compound; space group; theory; result
Rh2Si; P-62m; r2SCAN; magnetization M 0.00 μB/atom
LiLuTl; P63/mmc, No. 194; r2SCAN; "G 40.9 GPa; modulus of elasticity in tension 98 GPa"
UPt2Ge2; P4/nmm, No. 129; r2SCAN; magnetization M 0.00 μB/atom
Na2ZnCl4; I-4, No. 82; r2SCAN+rVV10; atomic volume 27.4 A^3/atom
spinel MgRh2O4; -; r2SCAN+U; ΔHf -1.58 eV per atom
Rh2TiSn; Fm-3m, No. 225; PBE; ΔHf -0.64 eV per atom
CuAu-I Ga0.5Al0.5As; -; HSE06; calculated smallest valence-to-conduction band separation at the same k-point 1.91 eV
Cs3Tl2Cd2F13; I4/mmm, No. 139; r2SCAN; "mass density 6.32 g/cc; energy relative to the most stable decomposition products 50 meV per atom; cohesive energy 3.44 eV per atom"
MnPSe3; R-3, No. 148; r2SCAN+rVV10; atomic volume 23.4 A^3/atom
Cu3ScS3; R-3, No. 148; r2SCAN; atomic volume 16.2 A^3/atom
Sc2Zr3AgSb3; P63/mcm, No. 193; PBE; "mass density 7.10 g/cc; energy relative to the most stable decomposition products 59 meV per atom; cohesive energy 4.80 eV per atom; DOS at the Fermi level 0.81 per eV per atom"
Ca4Rh7As6; Im-3m; r2SCAN; ΔHf -0.92 eV per atom
TiSi2-type TiGe2; -; PBE; magnetization M 0.00 μB/atom
TlAuBrCl; Ima2; r2SCAN; magnetization M 0.00 μB/atom
Ca3La2Sb4; P-3m1; r2SCAN+rVV10; calculated smallest valence-to-conduction band separation at the same k-point 0.73 eV
delafossite CuScO2; R-3m; r2SCAN; ΔHf -2.59 eV per atom